DFT results

Q: What does TPSS give for the (110) magnesium tin nitride surface (I-42d, tetragonal) (5.1 Å thick film)?
A: The ionisation energy is 4.8 eV.

Q: What does r2SCAN meta-GGA give for the (100) surface of In3Ga2P5 (C2) (4.5 Å film)?
A: The ionisation energy is 4.5 eV.

Q: What does DFT (PBEsol) give for the (100) barium thioaluminate surface (I422, tetragonal) (11.5 Å thick film)?
A: The ionisation energy is 6.2 eV.

Task: estimate the DFT-LDA result for a free-standing 2D crystal of In2ZrI6 (R-3, rhombohedral) (2-layer slab).
Answer: ionisation energy 5.6 eV

Task: estimate the HSE06+D3 result for a sheet of Sb2SSeTe (Cm) (1 layer) (remark: doubtful).
Answer: ionisation energy 5.7 eV

Task: estimate the HSE06 hybrid DFT result for a (001) film of RhAsTe (about 12 Å thick, with P for the outermost As).
Answer: ionisation energy 5.1 eV

Q: What does AM05 give for a (010) film of GaAl2N3 (about 14 Å thick ({110} on the underlying cubic axes), with In for the outermost Al)?
A: The ionisation energy is 5.2 eV.

Q: What does DFT (PBEsol) give for the (10-10) surface of Al2GaB3N6 (P31m) (12.8 Å film)?
A: The ionisation energy is 4.9 eV.

Q: What does r²SCAN+D3(BJ) give for the (001) YBiO4 surface (P2/c, monoclinic) (10.9 Å thick film)?
A: The ionisation energy is 7.6 eV.

Task: estimate the TM result for the (100) MgTl2SiTe4 surface (I-42m, tetragonal) (4.2 Å thick film).
Answer: ionisation energy 5.4 eV

Q: What does HSE06 hybrid DFT give for the (001) cryolite-type sodium hexafluoroscandate surface (16.2 Å thick film)?
A: The ionisation energy is 9.1 eV.

Q: What does vdW-DF-cx give for the (100) surface of RbClF (I4/mmm) (7.9 Å film)?
A: The ionisation energy is 4.8 eV.